Crystal & System & Theory & Remark & Result \\
\hline
the reaction CH3OH* → CH3* + OH* on Rh(111) precovered with 1.3 acac per nm² & 1.57 nm² cell, acac: acetylacetonate & harmonic transition-state theory on RPBE//rev-vdW-DF2 & - & log10(k$_{f}$/s⁻¹) at 200 °C -8.2; log10(k$_{f}$/s⁻¹) at 300 °C -4.4; log10(k$_{f}$/s⁻¹) at 400 °C -1.8; log10 of the backward rate constant in site⁻¹ s⁻¹ at 300 °C and unit coverages -3.2; log10 of the reactive uptake coefficient at 300 °C, excluding site blocking by the layer -21.1 \\
Ni(N,N,N',N'-tetramethylethylenediamine)Cl$_{2}$* + AlH$_{3}$* → Ni(N,N,N',N'-tetramethylethylenediamine)Cl* + AlH$_{3}$Cl* on Al-terminated NiAl(100) & tmeda: tetramethylethylenediamine & harmonic transition-state theory on r²SCAN+rVV10//rev-vdW-DF2 & the same calculation in rev-vdW-DF2 missed its lab check on barriers & log10(k$_{f}$/s⁻¹) at 200 °C, per site at unit coverages 6.6; log10(k$_{f}$/s⁻¹) at 300 °C, per site at unit coverages 7.8; log10(k$_{f}$/s⁻¹) at 400 °C, per site at unit coverages 8.6; log10 of the backward rate constant in site⁻¹ s⁻¹ at 300 °C and unit coverages 6.5 \\
the reaction Ru(acac)3* → Ru(CH3C(O)CC(CH3)O)(acac)2* + H* on Al-terminated RuAl(100) precovered with 1.9 CH3CH(CH2)CH3 per nm² & 1.61 nm² cell, acac: acetylacetonate & harmonic transition-state theory on optB88-vdW//rev-vdW-DF2 & the same calculation in rev-vdW-DF2 missed its lab check on clean surfaces' barriers; may be too fast, as any rise to the separated fragments isn't counted & log10(k$_{f}$/s⁻¹) at 200 °C -9.6; log10(k$_{f}$/s⁻¹) at 300 °C -5.6; log10(k$_{f}$/s⁻¹) at 400 °C -2.7 \\
decomposition of adsorbed SiH(CH$_{3}$)$_{3}$ to adsorbed SiH(CH$_{3}$)$_{2}$ and adsorbed CH$_{3}$ on Ru(0001) with 9.8 preadsorbed O atoms per nm² & 1.02 nm² of surface per periodic cell & harmonic transition-state theory on r²SCAN+rVV10//rev-vdW-DF2 & the same calculation in rev-vdW-DF2 missed its lab check on clean surfaces' barriers; the barrier may be too high, as the path starts above the reactants' lowest state; the layer rearranges into a higher form than its reference, and a lower one may exist; DFT didn't follow the whole path; may be too fast, as any rise to the separated fragments isn't counted & log10(k$_{f}$/s⁻¹) at 200 °C -3.8; log10(k$_{f}$/s⁻¹) at 300 °C -1.3; log10(k$_{f}$/s⁻¹) at 400 °C 0.5 \\
Ir(hfac)(CO)$_{2}$* → Ir(hfac)(CO)* + CO* on Ir(111) with 15.5 Zn atoms nm⁻² preadsorbed & 1.61 nm² cell, hfac: hexafluoroacetylacetonate & harmonic transition-state theory on optB88-vdW//rev-vdW-DF2 & the same calculation in rev-vdW-DF2 missed its lab check on clean surfaces' barriers; may be too fast, as any rise to the separated fragments isn't counted & log10(k$_{f}$/s⁻¹) at 200 °C -0.5; log10(k$_{f}$/s⁻¹) at 300 °C 1.9; log10(k$_{f}$/s⁻¹) at 400 °C 3.5; log10 of the reaction probability per gas-surface collision at 300 °C -5.0 \\
the reaction CH3CN* → CH2CN* + H* on Ni/Si-terminated NiSi(010) (axes b < a < c) & - & harmonic transition-state theory on RPBE//rev-vdW-DF2 & - & log10(k$_{f}$/s⁻¹) at 200 °C -1.2; log10(k$_{f}$/s⁻¹) at 300 °C 1.1; log10(k$_{f}$/s⁻¹) at 400 °C 2.7; log10 of the backward rate constant in site⁻¹ s⁻¹ at 300 °C and unit coverages 5.3; log10 of the reaction probability per gas-surface collision at 300 °C -7.5 \\
decomposition of SiHBr$_{3}$* into SiBr$_{3}$* and H* over Si/Ti-terminated TiSi$_{2}$(131) in the C54 phase (lattice constants ordered a < b < c) & - & harmonic transition-state theory on r²SCAN+rVV10//rev-vdW-DF2 & the same calculation in rev-vdW-DF2 missed its lab check on barriers; it probably has a faster way to split & log10(k$_{f}$/s⁻¹) at 200 °C 12.3; log10(k$_{f}$/s⁻¹) at 300 °C 12.4; log10(k$_{f}$/s⁻¹) at 400 °C 12.5; log10 of the backward rate constant in site⁻¹ s⁻¹ at 300 °C and unit coverages 0.1; log10 of the reaction probability per gas-surface collision at 300 °C 0.0 \\
adsorbed CHCHCHC splitting into adsorbed CHCHC and CH on tetragonal MoSi$_{2}$(110) with Mo/Si termination & - & harmonic transition-state theory on rev-vdW-DF2 & this method missed its lab check on barriers & log10(k$_{f}$/s⁻¹) at 200 °C -0.4; log10(k$_{f}$/s⁻¹) at 300 °C 2.1; log10(k$_{f}$/s⁻¹) at 400 °C 3.8; log10 of the backward rate constant in site⁻¹ s⁻¹ at 300 °C and unit coverages -5.7 \\
elementary step CH$_{3}$CH$_{2}$CH$_{2}$CH* → CH$_{3}$CH$_{2}$CH$_{2}$C* + H* on the Al/Cu-terminated θ-CuAl$_{2}$(101) surface & - & harmonic transition-state theory on RPBE//rev-vdW-DF2 & - & log10(k$_{f}$/s⁻¹) at 200 °C 1.1; log10(k$_{f}$/s⁻¹) at 300 °C 3.1; log10(k$_{f}$/s⁻¹) at 400 °C 4.6; log10 of the backward rate constant in site⁻¹ s⁻¹ at 300 °C and unit coverages 6.4 \\
MoO$_{2}$Br$_{2}$* dissociation to MoOBr$_{2}$* + O* on NH/Mo(110) with 10.7 NH species/nm² & 1.12 nm² of surface per periodic cell & harmonic transition-state theory on optB88-vdW//rev-vdW-DF2 & the same calculation in rev-vdW-DF2 missed its lab check on clean surfaces' barriers; the layer rearranges into a higher form than its reference, and a lower one may exist; the barrier may be far too high, as the path may not begin at the reactant's lowest pose; may be too fast, as any rise to the separated fragments isn't counted & log10(k$_{f}$/s⁻¹) at 200 °C -0.5; log10(k$_{f}$/s⁻¹) at 300 °C 1.8; log10(k$_{f}$/s⁻¹) at 400 °C 3.4 \\